First-principles data

[SevenNet-l3i5 (machine-learned potential)] cubic PrAg₇O₁₂ (Im3̄), +2.25% [110] uniaxial strain, lateral dimensions fixed: energy relative to the unstrained cell = 0.409 meV/atom, uniaxial stress, positive in tension = 1.906 GPa
[PET-OMat-S (machine-learned potential)] orthorhombic Ta₃Co₅ (Cmmm), uniaxially strained by -2.4% along [010]: energy relative to the unstrained cell = 4.688 meV/atom, uniaxial stress, positive in tension = -4.727 GPa
[MACE-MPA-0+D3(BJ) (machine-learned potential)] trigonal RbLiMoO₄ (P31c), ε_biax = -0.5% in the (0001) plane: energy relative to the unstrained cell = 0.161 meV/atom, mean in-plane stress, positive in tension = -0.284 GPa
[r²SCAN+D3(BJ)] C16H4Cl4N4 (P-1), +1% biaxial strain in the (001) plane: energy relative to the unstrained cell = 0.133 meV/atom, mean in-plane stress, positive in tension = 0.187 GPa
[PET-OMat-S (machine-learned potential)] CeGa (Cmcm), -1% biaxial strain in the (001) plane: energy relative to the unstrained cell = 1.546 meV/atom, mean in-plane stress, positive in tension = -0.978 GPa
[PET-MAD-S 1.6+D3(BJ) (machine-learned potential)] anhydrous phase B (Mg₁₄Si₅O₂₄), +2% equibiaxial strain in (001), other strain components zero: energy relative to the unstrained cell = 8.861 meV/atom, mean in-plane stress, positive in tension = 7.035 GPa
[r2SCAN meta-GGA] orthorhombic Hf₄TiAl₃ (Fmmm), +4.5% equibiaxial strain in (001), other strain components zero (remark: doubtful): energy relative to the unstrained cell = 55.13 meV/atom
[GFN1-xTB (tight binding)] In3AlNAs3 (P3m1), +2.4% biaxial strain in the (0001) plane: energy relative to the unstrained cell = 6.715 meV/atom, mean in-plane stress, positive in tension = 2.010 GPa
[SevenNet-l3i5 (machine-learned potential)] Y4AuAsSe2 (P2/m), +0.8% uniaxial strain along [010]: energy relative to the unstrained cell = 0.238 meV/atom, uniaxial stress, positive in tension = 0.372 GPa
[PET-OMat-S (machine-learned potential)] L12 FePd₃, -2.4% [110] uniaxial strain, lateral dimensions fixed: energy relative to the unstrained cell = 6.855 meV/atom, uniaxial stress, positive in tension = -6.459 GPa
[DFT (PBEsol)] TlSe-type InTe, uniaxially strained by +2.4% along [001]: energy relative to the unstrained cell = 2.625 meV/atom, uniaxial stress, positive in tension = 0.892 GPa
[DFT (PBEsol)] tetragonal La₅Ag₄Cd (P4/mmm), ε_biax = +1% in the (001) plane (remark: doubtful): energy relative to the unstrained cell = 0.394 meV/atom
[r2SCAN meta-GGA] Ca3Ga3Si2SbO14 (P321), +3% biaxial strain in the (0001) plane, other dimensions held: energy relative to the unstrained cell = 14.85 meV/atom, mean in-plane stress, positive in tension = 6.498 GPa
[r2SCAN meta-GGA] orthorhombic BaSrAl₄S₈ (C222), +2% equibiaxial strain in (100), other strain components zero: energy relative to the unstrained cell = 4.489 meV/atom, mean in-plane stress, positive in tension = 1.447 GPa
[DFT (PBEsol)] Fe4Si3Ge3 (C222), +1.5% uniaxial strain along [001]: energy relative to the unstrained cell = 2.001 meV/atom, uniaxial stress, positive in tension = 3.463 GPa
[r²SCAN+D3(BJ)] LaZnGeI (R-3m), +2.4% biaxial strain in the (0001) plane: energy relative to the unstrained cell = 9.877 meV/atom, mean in-plane stress, positive in tension = 2.229 GPa